## tetragonal B₂CS [I-42d]
r2SCAN results
maximum phonon frequency: 1064 cm⁻¹
highest longitudinal-optic mode frequency at the Brillouin zone centre: 1064 cm⁻¹
mean phonon frequency: 639 cm⁻¹
Debye temp. (from avg. phonon frequency): 1226 K
widest gap in the phonon density of states: 0 cm⁻¹
zero-point energy: 118.9 meV per atom

## La2Te4O11 [C2/c], at 600 K
r2SCAN results
median mean free path of heat carriers: 8.4 nm
thermal-conductivity-weighted median phonon group velocity: 2.0 km s⁻¹
thermal-conductivity-weighted median phonon lifetime: 3.4 ps